DFT results

- HgSeSn (P3m1): r2SCAN+rVV10 ρ × λ (worst axis) 114 ×10⁻¹⁶ Ω m²
- NNi2Si2Sr (I4/mmm): DFT (r2SCAN) ρ × λ (worst axis) 31.3 ×10⁻¹⁶ Ω m²
- P6ScY5 (C2/m): DFT (r2SCAN) ρ × λ (worst axis) 91.4 ×10⁻¹⁶ Ω m²
- Ga3La3Si (Imm2): DFT (r2SCAN) ρ × λ (worst axis) 57.3 ×10⁻¹⁶ Ω m², transport spin polarization 39 %